PBEsol on r²SCAN+rVV10 geometries predicts that BaTiO₃ in the perovskite structure with 6 La and 6 Al substituting for Ba and Ti, respectively, per 8 f.u. (one quasi-random cell, stress-free, space group Ama2, pseudocubic axes a ≤ b ≤ c) (remark: this method missed its lab check) has an optical dielectric constant ε_opt (E ∥ a) of 5.19, an ε^∞_bb of 5.13 and an electronic (ion-clamped) permittivity along c of 5.13.

PBEsol ΔSCF on r²SCAN+rVV10 geometries predicts that a surface O atom (bonded to 2 Ti; 3.5 Å below the adsorbate-free surface's top heavy atom) beside intact adsorbed acetylacetone (enol) on fluorine-terminated anatase TiO₂(101) (5.2 terminal F/nm², 5.2 bridging F/nm²) (surface coverage 0.86 nm⁻²) (remark: its lab check passed, but had no case like this; a bond of the surface opens) has an O 1s core ionization energy (relative to the vacuum level of the surface with no adsorbate, calibrated using one experimental peak) of 536.95 eV and an O 1s chemical shift referenced to the substrate's own O 1s line of -0.31 eV.

r²SCAN+rVV10 on r²SCAN geometries gives cleavage on the (001) plane of ZrSi2 (space group Cmcm) (C49 structure, axes c < a < b, cut between atomic planes 1.83 Å apart, with Zr and Si outermost on both sides) (remark: not checked against measurements) a relaxed work of separation W_sep in the 1×1 surface cell (both surfaces combined) of 3.48 J m-2, a rigid W_sep (both faces together, unrelaxed) of 3.88 J m-2 and a maximum traction under rigid separation (estimated at the r2SCAN peak-traction opening) of 31.0 GPa.

HSE06-D3(BJ)//r²SCAN+rVV10 gives the ligand transfer F* + SiBr4 → Br* + SiFBr3, which hands Br to a top Zn atom (originally bonded to 5 F) on (110) facet of ZnF₂ (1.65 nm² supercell) (remark: not checked against measurements) an adsorption energy E_ads prior to reaction, with negative values for exothermic adsorption of -0.92 eV, a ΔE_rxn (separated reactants → separated products) of -0.91 eV, an energy change from the separated reactants to the products as adsorbed, desorption not included of -1.33 eV and a reaction energy of the product desorption step of 0.43 eV.

rev-vdW-DF2 predicts that an ordered monolayer of the thiol C11H22S (R-SH → RS* + ½ H2, R = undec-10-enyl) on clean rhodium (111) surface (4.6 molecules per square nanometre, with 2 in the computational cell) (remark: not checked against measurements) has an energy of reaction per attached molecule starting from the unfunctionalised substrate and the gas (negative if downhill) of -2.78 eV, a SAM formation energy per area vs the unfunctionalized surface and gas-phase precursor (favorable when negative) of -12.8 eV/nm² and a substrate work function before coating of 5.46 eV.

HISS gives B on Si's site next to Ga on Si's site in diamond cubic Si (space group Fd-3m) (net spin 0 μB at charge 0 and 1 μB at charge -1) (remark: the spin is unsure; such barriers missed their lab check, and real ones can be far lower) a Marcus hole-capture barrier, q = -1 of 0.00 eV.

r²SCAN+rVV10 predicts that one CO2 molecule in amorphous As2Se3 (at one cell's bottleneck, centred 1.46 Å from the nearest atom of the undisturbed glass, closest contact C to Se 2.87 Å) (remark: a learned potential made the glass; a lower path may be missing; the top is approximate, as no saddle converged) has a length of the activated jump of 1.8 Å, a max. net displacement of a matrix atom in the diffusion jump of 0.8 Å, a single-hop migration barrier from the shallower site (coarser settings) of 0.12 eV and a single-jump E_a from the more stable side (coarser settings) of 0.25 eV.

r²SCAN molecular dynamics predicts that one impact of a neutral 25 eV Ar atom on SiO₂(101) (α-cristobalite), 4.9 nm⁻² single silanols + 2.5 nm⁻² added HF (normal incidence, aimed 0.1 Å from the highest Si atom, on a line passing 0.65 Å from an F 0.4 Å above the top and 0.10 Å from an Si 1.1 Å below the top, slab at 0 K, depths below the host's highest atom, negative above it) (remark: the total energy wasn't well conserved; one trajectory, not a mean) has an E_kin,proj(t = 64.2 fs) of 1.73 eV, an E_kin,proj(t = 104.7 fs) of 1.96 eV, an E_kin,proj(t = 148.2 fs) of 1.66 eV, an E_kin,proj(t = 193.2 fs) of 1.61 eV and an E_kin,proj(t = 238.2 fs) of 1.63 eV.

LAK on r²SCAN geometries predicts that a Zn atom (bonded to 4 O; 2.71 Å from the defect) at an O vacancy (charge +2; the missing O was bonded to 1 In and 3 Zn; nearest metals Zn at 2.3 Å, In at 2.3 Å, Zn at 2.6 Å, Zn at 2.7 Å and Zn at 2.7 Å) in amorphous oxide of In and Zn in the atomic ratio 1:3 (remark: such values missed their lab check; a learned potential made the glass) has a QCC C_Q for Zn-67 of 21.2 MHz.

DFT-r2SCAN predicts that V(O)-mediated F(O) diffusion in monoclinic zirconia (path: the lowest for long-range travel within one plane, charge +1) (remark: a rival form or path lies close; not checked against measurements) has a lowest eigenvalue of the saddle-point elastic dipole tensor relative to the orientation-averaged ground state (positive for lattice expansion) of -7.1 eV, a middle eigenvalue of ΔP = P_saddle − ⟨P_ground state⟩, with ⟨ ⟩ the average over orientations (positive for lattice expansion) of -0.4 eV and a maximum eigenvalue of the elastic dipole difference P_saddle − ⟨P_gs⟩, with ⟨ ⟩ the average over orientations (positive = expansive) of 5.3 eV.

r²SCAN+rVV10 gives Mg substitutional at the S site of freestanding single-layer 2H-MoS₂ (remark: a lower bound, as the guest's own compounds aren't counted; not checked against measurements) an E^f[D^0] at the Mo-rich limit, with hcp Mg as the Mg reservoir of 1.41 eV and an E^f[D^0] at the S-rich limit, with hcp Mg as the Mg reservoir of 2.80 eV.

DFT-PBEsol predicts that the band of the antisymmetric C-H stretch of CH3 bonded to N (2 modes per cell) at the reacting site after the step NMe2* → MeN=CH2* + H* (earlier: NMe2 is adsorbed alone) on pristine Ru(0001) (1.0 nm² surface cell) (remark: the product may have lower forms) has a d_avg of the bonds involved in the stretching mode of 1.108 Å.